Q: What does rev-vdW-DF2 give for Ba2SbTe2F3 in Aem2?
A: The net moment is 0.0 μB/atom.

Q: What does r²SCAN give for LaRu2GeAs in I4mm?
A: The net moment is 0.0 μB/atom.

Q: What does r²SCAN give for Li6BaPd in Imm2?
A: The net moment is 0.0 μB/atom.

Task: estimate the r²SCAN result for LiOs2Rh2 in R-3m.
Answer: net moment 0.0 μB/atom

Task: estimate the r2SCAN+rVV10 result for CsInGeTe4 in C2.
Answer: net moment 0.0 μB/atom

Q: What does PBEsol give for Zr7Zn in Cmm2?
A: The net moment is 0.0 μB/atom.

Q: What does r2SCAN+rVV10 give for SnAsBr in P3m1?
A: The net moment is 0.0 μB/atom.

Q: What does r2SCAN+rVV10 give for ZrO(ClO2)2 in P4bm?
A: The net moment is 0.0 μB/atom.

Q: What does vdW-DF-cx give for lithium hydroxide chloride in P4mm?
A: The net moment is 0.0 μB/atom.

Q: What does r2SCAN+rVV10 give for ThHg in Pm-3m?
A: The net moment is 0.0 μB/atom.

Task: estimate the PBE0 result for LiAlH4 in P21/c.
Answer: net moment 0.0 μB/atom

Task: estimate the r²SCAN result for Cu2CdTiTe4 in P-42m.
Answer: net moment 0.0 μB/atom

Q: What does r²SCAN give for barium fluoroiodide in Pnma?
A: The net moment is 0.0 μB/atom.

Q: What does r²SCAN give for La4Ac2O6Te3 in I4/mmm?
A: The net moment is 0.0 μB/atom.

Task: estimate the r2SCAN+rVV10 result for Na2BeI4 in Fddd.
Answer: net moment 0.0 μB/atom

Task: estimate the r2SCAN+rVV10 result for Sc2MoO6 in P-31m.
Answer: net moment 0.0 μB/atom

Task: estimate the r²SCAN result for Zr6MoTe2 in P-62m (remark: the magnetic order is undecided).
Answer: net moment 0.1 μB/atom

Q: What does r²SCAN give for Cu2InGaS4 in I-4?
A: The net moment is 0.0 μB/atom.

Q: What does r2SCAN+D4 give for AgRh(CO3)2 in P-3c1?
A: The net moment is 0.0 μB/atom.

Task: estimate the r2SCAN+rVV10 result for clinopyroxene magnesium metagermanate in C2/c.
Answer: net moment 0.0 μB/atom

Q: What does rev-vdW-DF2 give for Ca3Cu2O5 in Immm?
A: The net moment is 0.0 μB/atom.

Q: What does r²SCAN give for CaTc2P2 in I4/mmm?
A: The net moment is 0.0 μB/atom.

Q: What does r2SCAN+rVV10 give for Cs2CdI2Cl2 in I4/mmm?
A: The net moment is 0.0 μB/atom.

Task: estimate the HSE06 result for NaYO2 in P63/mmc.
Answer: net moment 0.0 μB/atom